Calculated properties

r2SCAN+SOC gives an Al3N2As(100) slab (space group Imm2) (6.6 Å film) an electron affinity (EA) of 3.32 eV.
PBE+D3(BJ) predicts that an ultrathin sheet of HfSn3S4Se4 (space group Pm) (1 layer) (remark: doubtful) has an electron affinity (EA) of 5.68 eV.